First-principles data

With WC, we obtain for MoAl5 (space group P6_322, no. 182) a density of states within about 0.4 eV of the Fermi level of 0.201 states/eV per atom.
With WC, we obtain for Rh4AlZn3 (space group Im-3m, no. 229) a density of states within about 0.4 eV of the Fermi level of 0.562 states/eV per atom.
With LDA, we obtain for Sc4Ag3Rh (space group Im-3m, no. 229) a density of states within about 0.4 eV of the Fermi level of 0.810 states/eV per atom and an energy of mixing from ScRh and ScAg in the Pm-3m structure of 36.04 meV/atom.
As measured, Mo (Im-3m) has a shear modulus of 120 GPa (bcc), a Young's modulus of 324 GPa (bcc, 298 K), a C11 of 465 GPa (bcc, single crystal), a C12 of 176 GPa (bcc) and a C44 of 110 GPa (single crystal, 293 K, ultrasonic). Calculations on Mo (space group Im-3m) with LDA yield a density of states within about 0.4 eV of the Fermi level of 0.631 states/eV per atom, a shear modulus (Hill average) of 127.1 GPa, a Young's modulus (Hill average) of 333.1 GPa, an elastic constant C11 of 512.7 GPa, an elastic constant C12 of 182.1 GPa and an elastic constant C44 of 106.6 GPa.
Calculations on TaTiC2 (space group P4/mmm, no. 123) with PBEsol (remark: doubtful) yield a density of states within about 0.4 eV of the Fermi level of 0.298 states/eV per atom and an energy of mixing from TaC and TiC in the Fm-3m structure of -58.09 meV/atom.
With PBE, we obtain for Rh (space group Fm-3m) a density of states within about 0.4 eV of the Fermi level of 1.444 states/eV per atom.
With PBEsol, we obtain for BaCdO2 (space group P4/mmm) (remark: doubtful) a density of states within about 0.4 eV of the Fermi level of 0.116 states/eV per atom.
Calculations on fcc Ir (space group Fm-3m) with PBE yield a density of states within about 0.4 eV of the Fermi level of 0.987 states/eV per atom.
With PBEsol, we obtain for CaAg3 (space group Pm-3m, no. 221) a density of states within about 0.4 eV of the Fermi level of 0.443 states/eV per atom, a highest zone-centre vibration of the computed cell of 203.0 cm⁻¹ and an energy of mixing from Ca and Ag in the Fm-3m structure of -128.9 meV/atom.
With PBE, we obtain for Al (space group Fm-3m, no. 225) a density of states within about 0.4 eV of the Fermi level of 0.409 states/eV per atom.
With PBE, we obtain for AlB2-type HfB2 a density of states within about 0.4 eV of the Fermi level of 0.091 states/eV per atom.
Experiment gives VB2 (P6/mmm) a Young's modulus of 510 GPa. Calculations on hexagonal VB2 with PBEsol yield a density of states within about 0.4 eV of the Fermi level of 0.393 states/eV per atom, a shear modulus (Hill average) of 256.0 GPa, a Young's modulus (Hill average) of 597.5 GPa, an elastic constant C11 of 711.7 GPa, an elastic constant C12 of 127.0 GPa and an elastic constant C13 of 132.7 GPa.